Computed values

r2SCAN run on wurtzite ZnO (P63mc), Ga on Zn's site next to Mg on Zn's site, charge +1 (remark: such values missed their lab check, which had only other elements) finished: initial-state contribution to the Zn 2p XPS binding-energy shift from the pristine crystal, averaged over 4 atoms 2.8 Å from the defect centre = 0.55 eV, initial-state contribution to the Zn 2p XPS binding-energy shift from the pristine crystal, averaged over 2 atoms 4.6 Å from the defect centre = 0.28 eV
r2SCAN run on monoclinic InGaZnO4 (P2/m), zinc-on-indium antisite (Zn(In)), Ga and Zn ordered in rows, charge -1, on the In site with 6 O at 2.15 to 2.21 Å (remark: such values missed their lab check, which had only other elements) finished: initial-state Zn 2p core-level binding energy shift relative to the pristine crystal for an atom 0.0 Å from the defect center = -0.51 eV, initial-state contribution to the In 3d XPS binding-energy shift from the pristine crystal, averaged over 2 atoms 3.2 Å from the defect centre = -0.38 eV, initial-state contribution to the In 3d XPS binding-energy shift from the pristine crystal, averaged over 4 atoms 3.3 Å from the defect centre = -0.38 eV, initial-state Zn 2p core-level binding energy shift relative to the pristine crystal for an atom 3.5 Å from the defect center = -0.27 eV